DFT results

| compound | system | functional | remark | result |
|---|---|---|---|---|
| oxygen vacancy in amorphous In–Ga–O (In:Ga = 2:1) | - | HSE06 + transition-state theory with r2SCAN prefactors | a learned potential made the glass; not checked against measurements | σEa of the defect diffusion coefficient over samples, charge +2, 100 to 400 °C 0.16 eV |
| [NiCl2(H2O)4](aq) | S = 1 state in an octahedral environment | B3LYP-D4/C-PCM with no outer waters | - | bond distance d(O–H) for the H with the most positive atomic charge 0.972 Å; vibrational zero-point energy 263.6 kJ/mol; number of atoms coordinated to Ni 6 |
| gaseous IrBr4 | name: iridium tetrabromide | ωB97X-D3(BJ) | a ground state's spin is unsure | Hirshfeld atomic charge of Ir 0.24 e; Hirshfeld net atomic charge on each bromine -0.06 e; Hirshfeld spin density on Ir 0.66; Hirshfeld spin density on each bromine atom 0.09 |
| the gas-phase dissociation ZnMe(CF3) → Zn(CF3) + CH3 | - | r2SCAN-D4//ωB97X-D3(BJ) | not checked against measurements | BDE(0 K) 2.93 eV |